First-principles data

compound; symmetry; system; functional; remark; result
rock-salt PbTe; Fm-3m; Br substituting for Te, 1 in 16; WC; doubtful: it includes the strain energy of another functional's geometry; substitution energy E_sub -0.48 eV
Co2Pt3Ni; C2/m; (100) surface, 6.5 Å film; GGA-PBEsol; -; surface energy per unit area 2.10 J/m²
Au2PbP2; Cmcm; Bi substituting for Pb, 1 in 6; GGA-PBEsol; -; DOS within ~0.4 eV of EF 0.303 states/eV per atom
Hg3SeTe2; P3m1; (11-20) surface, 6.8 Å film; GGA-PBEsol; -; "mean nearest-neighbour (NN) spacing 2.700 angstrom; film thickness measured between the outermost atomic centers 5.045 angstrom; shortest nearest-neighbor distance 2.598 angstrom"
In3Al2NAs4; R3m, rhombohedral; -; GGA-PBEsol; -; frequency of the lowest Γ-point optical mode (negative values denote imaginary frequencies) 30.95 cm-1
lithium niobite (LiNbO2); Cmcm, orthorhombic; nitrogen atom occupying an oxygen lattice site, 25% N doping, -1% biaxial strain in the (11-20) plane; r2SCAN meta-GGA; doubtful; "total spin magnetic moment of the cell 0.378 Bohr magnetons; largest on-site spin moment 0.206 Bohr magnetons"
HfTiSe2Te2; P2/m, monoclinic; 2D form, 1L nanosheet; PBE+D3(BJ); -; work function φ 4.95 eV
LiFe2ZnAs2(110) slab; Pmma, orthorhombic; 5.8 Å thick layer; GGA-PBEsol; doubtful; work function φ 4.54 eV
TaNi2(001) slab; I4/mmm, tetragonal; 3.9 Å thick layer; GGA-PBEsol; -; work function φ 4.98 eV
SnGeSb2; R3m, rhombohedral; -; GGA-PBEsol; -; volume per atom 31.1 A^3/atom
Sc2AlN3(100) slab; Cmc2_1, orthorhombic; 5.3 Å thick layer; PW91; -; calculated minimum direct band gap 0.816 eV
Cd6S3TeSe2(10-10) slab; P31m, trigonal; 13.0 Å thick layer; GGA-PBE; -; valence band maximum below the vacuum level 5.68 eV